Simulation summary

DFT-r2SCAN gives an O atom (bonded to 2 Ga and 1 Zn; 3.44 Å from the defect) at an O vacancy with one H 3.9 Å away (charge -1; as H on metal; the missing O was bonded to 3 Ga; the metals nearest to the vacant site are Ga at 1.3 Å, Ga at 1.5 Å, Zn at 1.8 Å, Zn at 3.2 Å and Zn at 3.3 Å) in non-crystalline Ga-Zn oxide of metal composition Ga:Zn = 1:1 (remark: such values missed their lab check; a learned potential made the glass; metals trap two of the electrons) a nuclear quadrupole coupling constant C_Q of ¹⁷O of 3.94 MHz and an electric-field-gradient (EFG) asymmetry η of 0.21.
HSE06 on r2SCAN geometries gives an O atom (bonded to 2 In and 1 Ga; 3.72 Å from the defect) at interstitial H (charge -1; as H on metal; nearest metals Ga at 1.5 Å, Ga at 2.4 Å, Ga at 2.8 Å, Ga at 3.1 Å and Ga at 3.3 Å) in amorphous oxide with a metal composition of In:Ga:Zn = 2:3:1 (remark: such values missed their lab check; a learned potential made the glass; usually not the lowest form at this charge; includes a lasting rearrangement of the glass) a nuclear quadrupole coupling constant C_Q of ¹⁷O of 6.32 MHz.
DFT-r2SCAN predicts that an O atom (bonded to 2 In and 2 Ga at 2.00 to 2.28 Å) in non-crystalline In-Ga oxide of metal composition In:Ga = 1:2 (quenched, defect-free, sample ID 4) (remark: such values missed their lab check; a learned potential made the glass) has a nuclear quadrupole coupling constant C_Q of ¹⁷O of 2.76 MHz and an electric-field-gradient (EFG) asymmetry η of 0.85.
DFT-r2SCAN gives an O atom (bonded to 1 In and 3 Zn at 2.00 to 2.18 Å) in non-crystalline In-Zn oxide of metal composition In:Zn = 2:1 (quenched, defect-free, sample ID 8) (remark: such values missed their lab check; a learned potential made the glass) a nuclear quadrupole coupling constant C_Q of ¹⁷O of 2.47 MHz and an electric-field-gradient (EFG) asymmetry η of 0.33.
DFT-r2SCAN gives an O atom (bonded to 3 Ga; 2.79 Å from the defect) (the higher in coupling of 2 such) at an O vacancy holding one H (charge +1; as H on metal; the missing O was bonded to 3 Ga; nearest metals Ga at 1.7 Å, Ga at 2.3 Å, Ga at 2.5 Å, Ga at 2.9 Å and Ga at 3.3 Å) in non-crystalline Ga-Zn oxide of metal composition Ga:Zn = 5:1 (remark: such values missed their lab check; a learned potential made the glass) a nuclear quadrupole coupling constant C_Q of ¹⁷O of 6.13 MHz and an electric-field-gradient (EFG) asymmetry η of 0.43.
HSE06 on r2SCAN geometries predicts that an O atom (bonded to 4 In at 2.08 to 2.18 Å) in amorphous In-Ga-Zn oxide (In:Ga:Zn = 3:2:1) (defect-free, quenched sample 8) (remark: such values missed their lab check; a learned potential made the glass) has a nuclear quadrupole coupling constant C_Q of ¹⁷O of -2.05 MHz.
HSE06 on r2SCAN geometries predicts that an O atom (bonded to 2 In and 2 Ga; 2.74 Å from the defect) at an O vacancy with one H 3.2 Å away (charge -1; as H on metal; the missing O was bonded to 3 In and 1 Ga; the metals nearest to the vacant site are Zn at 1.4 Å, In at 1.8 Å, In at 2.3 Å, Ga at 3.0 Å and Ga at 3.5 Å) in low-density non-crystalline InGaZnO₄ (mass density 5.53 g/cm³) (remark: such values missed their lab check; a learned potential made the glass; metals trap two of the electrons, and in HSE06 such forms are almost never as stable as charge +1; includes a lasting rearrangement of the glass; the sign means little, as η is near 1) has a nuclear quadrupole coupling constant C_Q of ¹⁷O of -3.31 MHz.
DFT-r2SCAN predicts that an O atom (bonded to 3 Zn at 1.87 to 1.91 Å) in non-crystalline In-Zn oxide of metal composition In:Zn = 1:3 (quenched, defect-free, sample ID 7) (remark: such values missed their lab check; a learned potential made the glass) has a nuclear quadrupole coupling constant C_Q of ¹⁷O of 4.28 MHz and an electric-field-gradient (EFG) asymmetry η of 0.49.
DFT-r2SCAN gives an O atom (bonded to 2 In and 1 Ga at 1.92 to 2.13 Å) (the lower in coupling of 2 such) in amorphous In-Ga oxide (In:Ga = 2:1) (defect-free, quenched sample 3) (remark: such values missed their lab check; a learned potential made the glass) a nuclear quadrupole coupling constant C_Q of ¹⁷O of 4.71 MHz and an electric-field-gradient (EFG) asymmetry η of 0.38.
HSE06 on r2SCAN geometries predicts that an O atom (neighbours Ga at 1.88 Å (which has 4 O), Ga at 1.91 Å (4 O), Zn at 1.93 Å (3 O); 2.98 Å from the defect) at an O vacancy (charge +2; the missing O was bonded to 2 Ga and 1 Zn; nearest metals Zn at 2.6 Å, Zn at 3.0 Å, Ga at 3.1 Å, Ga at 3.2 Å and Ga at 3.6 Å) in non-crystalline Ga-Zn oxide of metal composition Ga:Zn = 2:1 (remark: such values missed their lab check; a learned potential made the glass) has a nuclear quadrupole coupling constant C_Q of ¹⁷O of 6.68 MHz and an electric-field-gradient (EFG) asymmetry η of 0.31.
DFT-r2SCAN predicts that an O atom (bonded to 1 In, 2 Ga and 1 Zn; 2.39 Å from the defect) at interstitial H (charge -1; as a hydroxyl; nearest metals Ga at 2.4 Å, Ga at 2.7 Å, Ga at 2.7 Å, In at 2.7 Å and In at 2.8 Å) in amorphous In-Ga-Zn oxide (In:Ga:Zn = 1:3:2) (remark: such values missed their lab check; a learned potential made the glass; metals trap two of the electrons, and in HSE06 such forms are almost never as stable as charge +1) has a nuclear quadrupole coupling constant C_Q of ¹⁷O of -1.88 MHz and an electric-field-gradient (EFG) asymmetry η of 0.65.
HSE06 on r2SCAN geometries predicts that an O atom (bonded to 1 In and 2 Ga; 3.18 Å from the defect) at an O vacancy (charge +2; the missing O was bonded to 1 In, 1 Ga and 1 Zn; nearest metals Zn at 2.2 Å, In at 2.4 Å, Ga at 2.7 Å, Ga at 3.2 Å and Ga at 3.8 Å) in amorphous oxide with a metal composition of In:Ga:Zn = 1:4:1 (remark: such values missed their lab check; a learned potential made the glass) has a nuclear quadrupole coupling constant C_Q of ¹⁷O of 4.67 MHz.
DFT-r2SCAN predicts that an O atom (bonded to 4 Zn; 3.04 Å from the defect) at interstitial H (charge -1; as H on metal; nearest metals Zn at 1.7 Å, Zn at 1.7 Å, Zn at 2.2 Å, Zn at 2.8 Å and Zn at 3.4 Å) in amorphous Ga-Zn oxide (Ga:Zn = 1:5) (remark: such values missed their lab check; a learned potential made the glass; usually not the lowest form at this charge) has a nuclear quadrupole coupling constant C_Q of ¹⁷O of 2.13 MHz and an electric-field-gradient (EFG) asymmetry η of 0.88.
DFT-r2SCAN predicts that an O atom (bonded to 2 In and 1 Ga at 1.81 to 2.17 Å) in non-crystalline In-Ga oxide of metal composition In:Ga = 1:5 (quenched, defect-free, sample ID 4) (remark: such values missed their lab check; a learned potential made the glass) has a nuclear quadrupole coupling constant C_Q of ¹⁷O of 4.97 MHz and an electric-field-gradient (EFG) asymmetry η of 0.52.
HSE06 on r2SCAN geometries gives an O atom (bonded to 2 Ga and 1 Zn at 1.84 to 2.15 Å) in amorphous oxide with a metal composition of In:Ga:Zn = 2:1:3 (quenched, defect-free, sample ID 3) (remark: such values missed their lab check; a learned potential made the glass) a nuclear quadrupole coupling constant C_Q of ¹⁷O of -4.46 MHz.
LAK on r2SCAN geometries predicts that an O atom (bonded to 3 Ga; 3.31 Å from the defect) at interstitial H (charge -1; as a hydroxyl; nearest metals Ga at 2.3 Å, Ga at 2.3 Å, Ga at 2.4 Å, Ga at 2.5 Å and Ga at 2.9 Å) in amorphous-phase Ga₂O₃ (remark: such values missed their lab check; a learned potential made the glass; metals trap two of the electrons; includes a lasting rearrangement of the glass) has a nuclear quadrupole coupling constant C_Q of ¹⁷O of 4.13 MHz.
DFT-r2SCAN predicts that an O atom (bonded to 4 Zn; 3.80 Å from the defect) at interstitial H (charge -1; as a hydroxyl; nearest metals Zn at 2.4 Å, Zn at 2.5 Å, Zn at 2.6 Å, Zn at 2.6 Å and Ga at 3.2 Å) in amorphous Ga-Zn oxide (Ga:Zn = 1:2) (remark: such values missed their lab check; a learned potential made the glass; metals trap two of the electrons, and in HSE06 such forms are almost never as stable as charge +1; includes a lasting rearrangement of the glass) has a nuclear quadrupole coupling constant C_Q of ¹⁷O of 4.17 MHz and an electric-field-gradient (EFG) asymmetry η of 0.25.